r2SCAN+SOC predicts that Al2In3SbSe6 [C2/m] (remark: doubtful: it includes the strain energy of another functional's geometry) has an E_f of -0.54 eV per atom.